| formula | symmetry | case | method | minimum Cl–Cl separation [Å] |
|---|---|---|---|---|
| ClO8Y6 | P1 | far pair | DFT-PBE | 4.881 |
| ClPt2S5Se2Ta2 | P3m1 | far pair | PBE+D3(BJ) | 4.905 |
| Sr8H8Br7Cl | C2/m | close pair | DFT (r2SCAN) | 3.765 |
| ClNb2S5Se2Sn2 | Cm | far pair | PBE+D3(BJ) | 6.461 |